First-principles data

When the Zr-Zr pair (Zr_{Hf}–Zr_{Hf}) in m-HfO2 (charge -1, spin 1/2, about C1 symmetry, nucleus: Hf with 7 O at 2.03 to 2.25 Å, 3.35 Å from the atom with the most spin) is calculated with r2SCAN on HSE06 geometries (remark: hardly checked against measurements for such a metal; the isotropic part lacks core polarization), the isotropic component of the ¹⁷⁷Hf hyperfine tensor is -9.17 MHz and the ¹⁷⁷Hf anisotropic hyperfine parameter b (A∥ = a + 2b) is 0.76 MHz.